DFT results

r2SCAN+rVV10 run on amorphous S-Te-As-Ge (43 at.% Te, 7 at.% As and 7 at.% Ge, balance S) (remark: a learned potential made the glass) finished: ρ = 4.260 g/cm3, Young's modulus E = 17.2 GPa, average coordination number = 2.27, average bond distance = 2.457 angstrom, formation energy per atom = 0.0117 eV atom⁻¹
r2SCAN meta-GGA run on amorphous Fe-P-C-B (17 at.% P, 7 at.% C and 6 at.% B, balance Fe) (remark: a learned potential made the glass) finished: ρ = 6.963 g/cm3, average coordination number = 11.5, average bond distance = 2.479 angstrom, formation energy per atom = -0.0256 eV atom⁻¹
a learned potential run on amorphous As24Ge11.5Se38.7S25.8 finished: ρ = 3.576 g/cm3, atomic density = 33.05 atoms/nm³, average coordination number = 2.476
r2SCAN meta-GGA run on amorphous W5Ir4Ta (remark: a learned potential made the glass) finished: ρ = 19.45 g/cm3, average coordination number = 12.1, average bond distance = 2.823 angstrom, formation energy per atom = 0.00352 eV atom⁻¹
r2SCAN+rVV10 run on amorphous Se-Te-Ge (29 at.% Te and 25 at.% Ge, balance Se) (remark: a learned potential made the glass) finished: ρ = 4.700 g/cm3, Young's modulus E = 17.5 GPa, average coordination number = 2.53, average bond distance = 2.486 angstrom, formation energy per atom = -0.0993 eV atom⁻¹
r2SCAN meta-GGA run on amorphous NiW (remark: a learned potential made the glass) finished: ρ = 15.10 g/cm3, average coordination number = 12.3, average bond distance = 2.663 angstrom, formation energy per atom = 0.209 eV atom⁻¹
r2SCAN+rVV10 run on non-crystalline 72ZrO₂·28PbO (remark: a learned potential made the glass) finished: ρ = 6.280 g/cm3, Young's modulus E = 86.6 GPa, average cation coordination = 5.86, average bond distance = 2.196 angstrom, formation energy per atom = -3.13 eV atom⁻¹
r2SCAN+rVV10 run on amorphous Si oxynitride with 44% N (remark: a learned potential made the glass) finished: ρ = 2.719 g/cm3, Young's modulus E = 157 GPa, average cation coordination = 4.00, average bond distance = 1.687 angstrom, formation energy per atom = -2.01 eV atom⁻¹